Task: estimate the DFT-r2SCAN result for Mg2BN2Br (#187).
Answer: calculated E_gap 3.40 eV

Task: estimate the DFT-r2SCAN result for Ca4HoO(BO3)3 (#8) (remark: 4f moments left out).
Answer: magnetization M 0.00 μ_B/atom

Task: estimate the r2SCAN+rVV10 result for HgSn2Se3 (#15).
Answer: mean atomic volume 27.1 Å³ per atom

Measurements on BeTe (F-43m) find a bulk modulus of 66.8 GPa.
Q: What does r2SCAN, Reuss's bound at 300 K give for wurtzite beryllium telluride?
A: The Reuss bulk modulus KR at room temperature (r2SCAN) is 56.7 GPa.